DFT-HSE06 predicts that the O$_2$ interstitial in amorphous InGaZnO$_4$ with a low mass density of 5.53 g cm⁻³ (remark: a learned potential made the glass; not checked against measurements, and a related check on crystals missed) has a standard deviation over sites beside voids of the effective correlation energy U of 0.41 eV.